Simulation summary

Calculations on an O atom (bonded to 2 Si of the surface) of reacted O3 (split into 2 × O (on Si) and O (on Co and Si)) on adsorbate-free (111) surface of CoSi2 with Si/Co/Si as its top three atomic layers (coverage 0.91 × 10¹⁴ cm⁻²) with r²SCAN+rVV10 (remark: other products may be lower) yield a shortest O(adsorbate)–Si(surface) bond length of 1.66 Å, a longest O–Si bond length to the surface of 1.69 Å and a vertical offset Δz from the highest non-H atom of the pre-adsorption surface of 1.0 Å.

With r²SCAN, we obtain for planar-constrained hexagonal h-Al0.67Sc0.33N with 8.33% of the cations replaced by Mg and 8.33% by Ti (fully relaxed Al24Sc16Ti4Mg4N48 supercell, one special quasi-random structure) (remark: the same calculation in HSE06 missed its lab check) a theoretical band gap (counting any defect levels) of 1.07 eV.

With r²SCAN+rVV10//rev-vdW-DF2, we obtain for the decomposition of chemisorbed or physisorbed CH3CH(CH3)NCCH3 to surface-bound CH3CH(CH3)NCCH2 and H on Al/Ni-terminated NiAl(110) (remark: not checked against measurements) a ΔEr (each adsorbed species calculated separately) of 0.20 eV.

With rev-vdW-DF2, we obtain for atomic Ti adsorbed on Si-terminated C54-TiSi2(111) a shortest Ti-Ti bond length at the adsorbate/surface interface of 2.51 Å and a shortest adsorbate-to-substrate Ti–Si bond distance of 2.56 Å.